1. gas-phase protolysis Ir(acac)(CO)2 + H2O2 → Ir(OOH)(CO)2 + Hacac, Hacac: acetylacetone (enol), acac: acetylacetonate: ωB97M-V//ωB97X-D3(BJ) (remark: this method missed its lab check on activation energies; the saddle lies below the separated products; part of the path wasn't followed, so the barrier may be higher) activation enthalpy ΔH‡ at 298 K for the singlet pathway from isolated reactants 37.7 kJ/mol